{"formula": "ZrTiMo2Si4", "sg": "Pmm2", "xc": "revTPSS", "average DOS within approximately ±0.2 eV of the Fermi level [states/eV per atom]": 0.622}
{"formula": "Sn2GeC", "sg": "P-4m2", "case": "at 2 GPa", "xc": "PBE+D3", "average DOS within approximately ±0.2 eV of the Fermi level [states/eV per atom]": 0.178, "mean Fermi velocity ⟨vF⟩ [10⁵ m/s]": 3.795}
{"formula": "monoclinic TiMo₂NiSi₄", "sg": "Pm, #6", "xc": "LDA (VWN)", "average DOS within approximately ±0.2 eV of the Fermi level [states/eV per atom]": 0.501}
{"formula": "Pd2RuIrGe2", "sg": "P-6m2", "case": "on the lattice of Pd2RuNiGe2", "xc": "DFT (PBE)", "average DOS within approximately ±0.2 eV of the Fermi level [states/eV per atom]": 0.688}
{"formula": "tetragonal LaMnAg₂", "sg": "P4/mmm, #123", "xc": "DFT-LDA", "average DOS within approximately ±0.2 eV of the Fermi level [states/eV per atom]": 0.760, "mean Fermi velocity ⟨vF⟩ [10⁵ m/s]": 3.983, "spin polarization near the Fermi level [%]": -21.73, "max. atomic spin moment ms [μ_B]": 3.824}
{"formula": "δ′-niobium nitride", "sg": "P6₃/mmc, #194", "case": "started as NiAs type", "xc": "DFT (PBEsol)", "average DOS within approximately ±0.2 eV of the Fermi level [states/eV per atom]": 0.304, "mean Fermi velocity ⟨vF⟩ [10⁵ m/s]": 4.599, "ΔE relative to the B1 phase [meV atom⁻¹]": -16.98}
{"formula": "hexagonal CePtIn", "sg": "P6̄2m, #189", "xc": "DFT-LDA", "average DOS within approximately ±0.2 eV of the Fermi level [states/eV per atom]": 1.546}
{"formula": "LiInO2", "sg": "P4/mmm", "case": "started as P4mm", "xc": "DFT (PBEsol)", "average DOS within approximately ±0.2 eV of the Fermi level [states/eV per atom]": 0.086, "relative energy vs. the P4/mmm polymorph [meV atom⁻¹]": -0.21}
{"formula": "tetragonal CSi₃", "sg": "P4̄m2, #115", "case": "+1.5% shear strain between [100] and [001]", "xc": "DFT (PBEsol)", "average DOS within approximately ±0.2 eV of the Fermi level [states/eV per atom]": 0.148, "elastic strain energy [meV atom⁻¹]": 1.111, "shear stress σs [GPa]": 1.626}
{"formula": "orthorhombic Fe₄Co₃Ni", "sg": "Cmmm, #65", "case": "-0.5% biaxial strain in the (001) plane", "xc": "DFT (PBEsol)", "average DOS within approximately ±0.2 eV of the Fermi level [states/eV per atom]": 1.010, "spin polarization near the Fermi level [%]": -70.66, "max. atomic spin moment ms [μ_B]": 2.668}
{"formula": "L12 TiPt₃", "xc": "r2SCAN+rVV10", "remark": "doubtful", "average DOS within approximately ±0.2 eV of the Fermi level [states/eV per atom]": 0.346}
{"formula": "α-molybdenum disilicide", "xc": "PBEsol+SOC", "average DOS within approximately ±0.2 eV of the Fermi level [states/eV per atom]": 0.089}
{"formula": "tetragonal TiRu₂Al", "sg": "P4/mmm, #123", "case": "+3% uniaxial strain along [001]", "xc": "r2SCAN+D3(BJ)", "average DOS within approximately ±0.2 eV of the Fermi level [states/eV per atom]": 0.564, "mean Fermi velocity ⟨vF⟩ [10⁵ m/s]": 4.149, "elastic strain energy [meV atom⁻¹]": 12.09, "axial stress under uniaxial loading (tensile positive) [GPa]": 9.440}
{"formula": "rhombohedral PbSiAs₂", "sg": "R3m, #160", "xc": "DFT-LDA", "average DOS within approximately ±0.2 eV of the Fermi level [states/eV per atom]": 0.459, "mean Fermi velocity ⟨vF⟩ [10⁵ m/s]": 6.524}
{"formula": "Ti2SiGe", "sg": "C2/m", "case": "+2.4% biaxial strain in the (001) plane", "xc": "RPBE", "average DOS within approximately ±0.2 eV of the Fermi level [states/eV per atom]": 0.592, "avg. in-plane stress (+ = tension) [GPa]": 2.921}
{"formula": "TaNbO4", "sg": "Cmmm", "case": "at 2.5 GPa", "xc": "r2SCAN meta-GGA", "average DOS within approximately ±0.2 eV of the Fermi level [states/eV per atom]": 0.447}